crystal  space group  case  theory  result
GaBSb2  P-4m2  -  DFT (PBE)  lattice parameter along the a axis 4.024 angstrom; cell parameter along the c axis 5.858 angstrom
NbSiC2  P3m1  Ta atom occupying a Nb lattice site (Ta_Nb) (site 2 of 2), site fraction 1/8  r2SCAN meta-GGA  lattice parameter along the a axis 3.211 angstrom; cell parameter along the c axis 10.97 angstrom; average distance from the dopant site to its 4 nearest neighbors 2.059 angstrom; relative variation of the volume per atom -0.030 %
hafnium tin oxide HfSnO4  Cmmm  -  DFT (PBEsol)  lattice parameter along the a axis 6.785 angstrom; b lattice parameter 6.835 angstrom; cell parameter along the c axis 3.199 angstrom; D_calc 8.085 g/cm3; average nearest-neighbour interatomic distance 2.072 angstrom; minimum distance between any two atoms 2.066 angstrom
NiSi2 (nickel disilicide)  Fm-3m  Co atom occupying a Ni lattice site (Co_Ni), 6.25% Co doping  DFT (PBEsol)  lattice parameter along the a axis 5.381 angstrom; average distance from the dopant site to its 8 nearest neighbors 2.308 angstrom; relative variation of the volume per atom -0.532 %
PbSe  Cmcm  Te substituting for Se, 1 in 12  rev-vdW-DF2  lattice parameter along the a axis 4.303 angstrom; b lattice parameter 12.06 angstrom; cell parameter along the c axis 4.493 angstrom; average distance from the dopant site to its 5 nearest neighbors 3.185 angstrom; relative variation of the volume per atom 1.530 %
magnesium zinc oxide MgZn4O5  I-4m2  Al atom occupying a Zn lattice site (Al_Zn) (site 2 of 2), 12.5% Al doping  r2SCAN meta-GGA  lattice parameter along the a axis 3.228 angstrom; cell parameter along the c axis 22.72 angstrom; average distance from the dopant site to its 4 nearest neighbors 1.792 angstrom; relative variation of the volume per atom -0.102 %
Ga2TeSe  -  isolated sheet  DFT (PBE)  lattice parameter along the a axis 3.988 angstrom; b lattice parameter 23.27 angstrom; thickness t measured between outermost atomic centres 5.327 angstrom
zinc-blende AlAs  F-43m  P substituting for As, 1 in 16  r2SCAN meta-GGA  lattice parameter along the a axis 5.664 angstrom; average distance from the dopant site to its 4 nearest neighbors 2.391 angstrom; relative variation of the volume per atom -0.696 %
CaF2-type cobalt disilicide  -  Pd atom occupying a Co lattice site (Pd_Co), site fraction 1/8  DFT (PBEsol)  lattice parameter along the a axis 5.372 angstrom; average distance from the dopant site to its 8 nearest neighbors 2.445 angstrom; relative variation of the volume per atom 2.609 %
YSc5In2N8  R3m  S substituting for N (site 7 of 8), 1 in 24  r2SCAN meta-GGA  lattice parameter along the a axis 3.277 angstrom; cell parameter along the c axis 63.74 angstrom; average distance from the dopant site to its 6 nearest neighbors 2.514 angstrom; relative variation of the volume per atom 2.180 %
SnSiO4  Cmmm  -  DFT (PBEsol)  lattice parameter along the a axis 6.271 angstrom; b lattice parameter 6.433 angstrom; cell parameter along the c axis 2.953 angstrom
ZnSiN2 (zinc silicon nitride)  R-3m  -  DFT (PBE)  lattice parameter along the a axis 2.842 angstrom; cell parameter along the c axis 15.08 angstrom; D_calc 5.738 g/cm3; average nearest-neighbour interatomic distance 2.002 angstrom; average distance from Zn to its 6 nearest neighbors 2.224 angstrom
NbSi3C4  P3m1  -  DFT (PBE)  lattice parameter along the a axis 3.145 angstrom; cell parameter along the c axis 10.67 angstrom
cadmium zinc oxide Cd2Zn3O5  R3m  Mg atom occupying a Zn lattice site (Mg_Zn) (site 1 of 3), site fraction 1/9  DFT (PBE)  lattice parameter along the a axis 3.381 angstrom; cell parameter along the c axis 42.54 angstrom; average distance from the dopant site to its 4 nearest neighbors 2.020 angstrom; relative variation of the volume per atom -0.069 %
Hf-Zr-Au-In compound HfZr3Au6In6  I-42m  Sn atom occupying an In lattice site (Sn_In) (next to 4 Au, 2 Hf, 4 In and 2 Zr), 16.7% Sn doping  DFT (PBE)  lattice parameter along the a axis 6.059 angstrom; cell parameter along the c axis 17.88 angstrom; average distance from the dopant site to its 12 nearest neighbors 3.115 angstrom; relative variation of the volume per atom 0.191 %
Si3N4 (silicon nitride)  -  thin film exposing the (0001) face, thickness t ≈ 7 Å  DFT (PBEsol)  lattice parameter along the a axis 7.648 angstrom; average nearest-neighbour interatomic distance 1.682 angstrom; thickness t measured between outermost atomic centres 6.375 angstrom
KNa2AsO4  I-42m  -  r2SCAN meta-GGA  lattice parameter along the a axis 5.728 angstrom; cell parameter along the c axis 7.247 angstrom; D_calc 3.128 g/cm3; average nearest-neighbour interatomic distance 1.984 angstrom; minimum distance between any two atoms 1.698 angstrom
In2AsSb  Pmn21  -  DFT (PBE)  lattice parameter along the a axis 4.536 angstrom; b lattice parameter 9.096 angstrom; cell parameter along the c axis 6.388 angstrom; D_calc 5.371 g/cm3; average nearest-neighbour interatomic distance 2.725 angstrom; minimum distance between any two atoms 2.681 angstrom
Ga2NAs  R3m  Sb atom occupying an As lattice site (Sb_As), site fraction 1/7  DFT (PBEsol)  lattice parameter along the a axis 3.590 angstrom; cell parameter along the c axis 18.25 angstrom; average distance from the dopant site to its 4 nearest neighbors 2.514 angstrom; relative variation of the volume per atom 2.060 %
Ga5AlTe5Se  -  isolated sheet  DFT (PBE)  lattice parameter along the a axis 4.092 angstrom; b lattice parameter 11.97 angstrom; average nearest-neighbour interatomic distance 2.558 angstrom; thickness t measured between outermost atomic centres 5.347 angstrom; average distance from Al to its 4 nearest neighbors 2.575 angstrom
indium gallium aluminum phosphide InGaAlP3  Cm  -  DFT (PBE)  lattice parameter along the a axis 13.25 angstrom; b lattice parameter 3.991 angstrom; cell parameter along the c axis 5.658 angstrom
Nb2GeSe  Imm2  -  DFT (PBE)  lattice parameter along the a axis 3.434 angstrom; b lattice parameter 3.556 angstrom; cell parameter along the c axis 11.70 angstrom; D_calc 7.845 g/cm3; average nearest-neighbour interatomic distance 2.635 angstrom; minimum distance between any two atoms 2.631 angstrom
CsMgF3  Pm-3m  In substituting for Mg, 25% In  r2SCAN meta-GGA  lattice parameter along the a axis 4.290 angstrom; average distance from the dopant site to its 6 nearest neighbors 2.327 angstrom; relative variation of the volume per atom 7.694 %
AlGaPSb  I212121  Hg atom occupying a Ga lattice site (Hg_Ga), site fraction 1/8  DFT (PBE)  lattice parameter along the a axis 5.835 angstrom; b lattice parameter 5.838 angstrom; cell parameter along the c axis 11.94 angstrom; average distance from the dopant site to its 4 nearest neighbors 2.691 angstrom; relative variation of the volume per atom 0.921 %